First-principles data

formula  space group  theory  result
Sr3P  R-3m  r²SCAN+rVV10  shortest Sr–P bond length 3.00 Å; NN Sr–Sr separation 4.04 Å
Ba3Ca3Mo2N8  P212121  r²SCAN shifted to the HSE06 gap  optical absorption edge at 1 μm⁻¹ (direct transitions only) 3.36 eV; computed onset–gap separation (E_onset − E_gap) 0.06 eV; optical absorption edge at 10 μm⁻¹ (direct transitions only) 3.58 eV; absorption coefficient at 589 nm from direct transitions 0.00 per μm; maximum theoretical PV efficiency for a 0.5-micrometer-thick absorber (direct absorption only) 2.0 %
NaPb  I41/acd  r²SCAN shifted to the HSE06 gap  long-wavelength index of refraction 5.76; ε_∞ 33.1; real part of the complex refractive index at 589 nm 2.34; birefringence in the long-wavelength limit 0.541; double refraction for 589 nm light 0.334; optical absorption edge at 1 μm⁻¹ (direct transitions only) 0.58 eV
IrBrCl6  C2/c  r²SCAN+rVV10 shifted to the HSE06 gap  long-wavelength index of refraction 3.19; ε_∞ 10.2; real part of the complex refractive index at 589 nm 2.07; birefringence in the long-wavelength limit 0.579; double refraction for 589 nm light 0.498; optical absorption edge at 1 μm⁻¹ (direct transitions only) 0.95 eV